DFT results

crystal	space group	system	functional	remark	result
Cd4S3Se	Pmm2	neutral selenium-site vacancy, 32-atom cell, μi = μi(pure element)	r²SCAN	-	energy of formation 3.03 eV
Hf3Si2(100) slab	P4/mbm	14.0 Å slab	DFT-LDA	doubtful: it includes the strain energy of another functional's geometry	γ_surf 2.68 J/m^2